Computed values

We ran DFT (r2SCAN) on hexagonal Zr$_2$MnFe$_3$ in P6$_3$/mmc and found that its modulus of elasticity in shear is 79 GPa and its Young's modulus of elasticity is 196 GPa.